Computed values

PET-OMat-S (machine-learned potential) predicts that S substituting for Cl in Rb2AgCoCl6 in Fm-3m (1 in 24) has a substitutional energy of 2.17 eV. r2SCAN predicts that WTi3O8 in Immm has an electronic density of states near the Fermi level (within about 0.4 eV) of 0.396 states/eV per atom, a near-E_F spin polarization of 55.20 % and a maximum spin magnetic moment on a single atom of 0.586 μ_B.